Calculated properties

LDA on PBEsol geometries predicts that randomly distributed Si vacancies in cobalt monosilicide (CoSi) in P213 (24% Si-site defects, equivalent to 12.0 in every 100 lattice sites, spins initialized ferromagnetically) has a mean absolute local magnetic moment of 0.08 μ_B and a largest local magnetic moment magnitude of 1.13 μ_B.
DFT-PBEsol predicts that randomly placed interstitial N atoms in Co in P63/mmc (3.1 per 100 lattice sites, begun with parallel moments) has a mean absolute local magnetic moment of 1.47 μ_B and a largest local magnetic moment magnitude of 1.70 μ_B.